## alpha-aluminum oxide, complex of a nitrogen dopant on an oxygen site and a chlorine dopant on an oxygen site, charge state 0, C1 symmetry
PBEsol at r²SCAN's lattice results
average distance between the defect N atom and 3 neighboring Al atoms: 1.852 angstrom

## aluminum nitride (AlN), complex of a nitrogen interstitial and a hafnium dopant on an aluminum site, defect charge -2, Cs point symmetry
RPBE at r²SCAN's lattice results
N–Al separation averaged over 3 neighbours of the defect's nitrogen atom (72-site supercell, single-k-point sampling): 1.981 angstrom